Q: What does r2SCAN give for an Ag atom dissolved interstitially in amorphous Na$_2$Si$_2$O$_5$ (total cell charge +1, mean over cells of the lowest-energy site) (remark: a learned potential made the glass)?
A: The QTAIM charge of Ag is 0.57 e and the net magnetic moment (spin) is 0 Bohr magnetons.